Simulation summary

cubic HfN (space group Fm-3m, #225), Bi solute, rich limits set by the pure elements or spontaneous vacancies, ignoring other compounds | r2SCAN meta-GGA (remark: this method missed its lab check) | equilibrium activation energy of diffusion by Hf vacancies, from its most stable site (Hf-rich) 4.90 eV | equilibrium activation energy of diffusion by N vacancies, from its most stable site (Hf-rich) 4.21 eV | equilibrium activation energy of diffusion by Hf vacancies, from its most stable site (N-rich) 4.02 eV | equilibrium activation energy of diffusion by N vacancies, from its most stable site (N-rich) 6.87 eV